## Ga4CdP4S (Cm, monoclinic), substitutional Hg on the Ga site (Hg_Ga) (site 2 of 4), 1/12 substitution
MACE-MPA-0 (machine-learned potential) results
substitutional energy: 1.53 eV